Calculated properties

- single Mo adatom on the Cu(111) surface alloy with 25 at.% In in the outermost layer: r2SCAN+rVV10 (remark: not checked against measurements; functionals disagree on its spin; the added element's arrangement is assumed) hopping diffusion barrier in the easiest direction 0.457 eV, barrier for exchange with a surface atom 1.052 eV